Simulation summary

Compound, Space group, System, Functional, Density of states within about 0.2 eV of the Fermi energy [states/eV per atom]
(100) tetragonal BaAuAl2Ge surface, I4mm, 11.1 Å thick film, DFT (PBEsol), 0.422